Calculated properties

K2Au2UTe4 in C2/m / r2SCAN+rVV10 / hole eff. mass (b direction): 0.23 m0 / valence-band hole effective mass at an angle of 7° to a: 3.4 m0 / hole mass 7° off the ab-plane normal: 13 m0
Y2(CN2)NBr in Cmmm / r²SCAN / hole effective mass along [001]: 0.65 m0 / hole eff. mass (b direction): 3.5 m0 / hole eff. mass (a direction): 4.0 m0
MnAl2I2Br6 in C2/m / r2SCAN+U+rVV10 / valence-band hole effective mass at an angle of 11° to a: 4.2 m0 / hole eff. mass (b direction): 7.2 m0 / hole mass 11° off the ab-plane normal: 7.8 m0
Sr3SeO6 in R-3 / r²SCAN / valence-band hole effective mass within the ab plane: 4.4 m0 / hole effective mass along [001]: 3.8 m0